DFT results

- ordered AlP0.25As0.75 in #38, Sn on the Al site (next to 2 As and 2 P), 1 in every 32 substituted: r²SCAN+D3(BJ) (remark: doubtful) substitution energy 2.1 eV
- In2Te2S in Cm, Sn substituting for In (next to 1 S and 3 Te), 1 in 12: PBE substitution energy 0.9 eV
- Ge6SiC in P3m1, Ga substituting for Si, 1 in 4: PET-OMat-S (machine-learned potential) substitution energy 0.3 eV
- thoria in #139, F on the O site, doped at 1 in 16, biaxially strained by -2% in the (001) plane: r²SCAN+D3(BJ)-ATM substitution energy 1.7 eV
- CeCo2Si2 in #139, La on the Ce site, 1 in every 5 substituted: r2SCAN substitution energy 0.3 eV
- InAl2As3 in #156, Sn on the Al site (site 1 of 2), -1% (0001) biaxial strain ({111} of the parent cubic lattice), 1 out of 8 replaced: PET-OMat-S+D3(BJ) (machine-learned potential) substitution energy 1.1 eV
- ordered Ge0.5Si0.5O2 in #65, F on the O site (next to 1 Ge and 2 Si), 1 in every 16 substituted: PBE substitution energy 1.7 eV
- CdInAlO4 in #160, Pb on the Al site, 1 in every 4 substituted: MACE-MPA-0+D3(BJ) (machine-learned potential) substitution energy 5.5 eV
- HfTiS4 in P3m1, In substituting for Ti, 1 in 4: SevenNet-l3i5+D3(BJ) (machine-learned potential) substitution energy 3.0 eV
- ordered Hf0.5Zr0.5O2 in #4, Y on the Zr site, 1 in every 4 substituted: r2SCAN (remark: doubtful: it includes the strain energy of another functional's geometry) substitution energy 2.7 eV
- LuNiBi in I-4m2, Pb substituting for Bi, under -1% of biaxial strain in the (001) plane, 1 in 8: PBEsol substitution energy 0.6 eV
- CdHgTe2 in P-4m2, Ga substituting for Cd, 1 in 8: PBEsol (remark: doubtful) substitution energy 0.8 eV
- BaSi6N8 in #44, C on the N site (site 3 of 3), 1 in every 16 substituted: SevenNet-l3i5+D3(BJ) (machine-learned potential) substitution energy 3.9 eV
- ordered Si1.25Ge1.75N4 in #1, O on the N site (site 10 of 16), 1 in every 16 substituted: PBE substitution energy -0.4 eV
- ilmenite-type lithium niobate, Pb on the Li site, 1 in every 8 substituted: MACE-MPA-0 (machine-learned potential) substitution energy 2.7 eV
- kesterite-type copper zinc silicon selenide, Al on the Zn site, 1 in every 4 substituted: r²SCAN+D3(BJ)-ATM substitution energy 1.1 eV